Computed values

Compound, Symmetry, Case, Theory, Remark, Result
PtSrGe₃, No. 107, "(100) face, thickness t = 9.0 Å", r2SCAN+rVV10, -, WF 4.10 eV
TiAl3-type InPd₃, No. 139, "tungsten incorporated on the indium sublattice, 1 of 8 replaced", DFT (PBEsol), -, substitution energy 1.62 eV
Ir2CuZn5, I4/mmm, "Rh substituting for Ir, 1 in 8", PBEsol+DMFT, -, largest lasting magnetic moment of any d shell in the paramagnetic regime 0.045 μ_B; max. d-shell μ_inst 0.986 μ_B
ZrScGe₄, No. 38, "(010) face, thickness t = 7.6 Å", r2SCAN meta-GGA, -, surface energy per unit area 1.63 J m-2
infinite-layer FeCaO₂, No. 123, -, r2SCAN+SOC, -, total magnetic moment per atom 1.00 Bohr magnetons per atom
Ga4AlPSb4, Imm2, "(100) surface, 8.5 Å film", optPBE-vdW, doubtful: it includes the strain energy of another functional's geometry, surface energy per unit area 0.59 J m-2
Cs6Li9SBr14, Cm, -, DFT-LDA, -, largest local magnetic moment (spin contribution) 0.374 μ_B
AgNi₃Co₄, No. 10, "neutral antisite silver on the cobalt sublattice (next to 4 Ag, 6 Co and 2 Ni), 32 atoms per supercell", optPBE-vdW, -, electronic DOS in a window of about ±0.4 eV centered on the Fermi energy 1.173 states/eV per atom; spin polarisation in the vicinity of the Fermi level -71.20 %; total spin magnetic moment of the cell 32.02 μ_B; largest local magnetic moment (spin contribution) 1.713 μ_B
ZrCo2Al, Fm-3m, "Sc substituting for Zr, 1 in 8", PBEsol+SOC, -, electronic DOS in a window of about ±0.4 eV centered on the Fermi energy 0.598 states/eV per atom; total spin magnetic moment of the cell 6.673 μ_B; largest local magnetic moment (spin contribution) 0.493 μ_B; maximum magnitude of the site-projected orbital moment 0.015 μ_B
ordered Ba₂.₅Sr₂.₅Mg, No. 12, "sodium incorporated on the strontium sublattice (13-fold site), 1 of 15 replaced", r2SCAN meta-GGA, -, electronic DOS in a window of about ±0.4 eV centered on the Fermi energy 1.310 states/eV per atom
SnPd₂, No. 189, "(10-10) face, thickness t = 6.4 Å", r2SCAN meta-GGA, -, electronic DOS in a window of about ±0.2 eV centered on the Fermi energy 0.267 states/eV per atom
Y2HfRh2, P4/mbm, "neutral Hf vacancy, 30-atom cell", AM05, -, electronic DOS in a window of about ±0.4 eV centered on the Fermi energy 0.741 states/eV per atom